First-principles data

Formula, Space group, System, Method, Result
HfIrCu, No. 63, -, OFR2, density of states within about 0.2 eV of the Fermi level 0.570 states/eV per atom
ordered La4ScSbSe0.5S1.5, No. 12, -, r²SCAN, density of states within about 0.4 eV of the Fermi level 0.983 states/eV per atom
hcp Mg, -, +1% (0001) biaxial strain, EAM (force field), "energy relative to the unstrained cell 1.271 meV/atom; mean in-plane stress, positive in tension 0.888 GPa"
In2Al6AsPSb6, Cm, -4.5% biaxial strain in the (001) plane, SOGGA11-X, calculated band gap 1.96 eV
Li2HfZr3N6, Cm, at 4 GPa, HSE, calculated smallest direct gap 2.871 eV
Y4PdCu2Zn, No. 166, -, BEEF-vdW, volume 22.0 Å³/atom
Na3TaO4, No. 121, -, HSE, density 4.036 g/cm³; mean distance to the nearest neighbour 2.031 Å; lattice constant a 5.102 Å; lattice constant c 9.923 Å; mean distance from the O site to its first shell of neighbours 1.856 Å
COTe, R3m, -, RPA@r2SCAN, formation energy -0.15 eV/atom
Zr4N3O, No. 65, -, SevenNet-l3i5 (machine-learned potential), shear modulus (Hill average) 95.79 GPa; Young's modulus (Hill average) 252.6 GPa; Poisson's ratio (Hill average) 0.319; longitudinal speed of sound in a polycrystal 7.098 km/s; transverse speed of sound in a polycrystal 3.663 km/s; elastic Debye temperature 529.0 K
PtS2, P-3m1, on the lattice of NiS2, BEEF-vdW, elastic constant C44 49.83 GPa; Poisson's ratio (Hill average) 0.297
CdGeP2 chalcopyrite, -, +3% (001) biaxial strain, HSE, strain normal to the (001) plane -3.531 %
Lu2Fe17, No. 166, -, MACE-MPA-0 (machine-learned potential), elastic constant C44 69.68 GPa; Poisson's ratio (Hill average) 0.253; longitudinal speed of sound in a polycrystal 4.949 km/s; transverse speed of sound in a polycrystal 2.847 km/s; elastic Debye temperature 396.6 K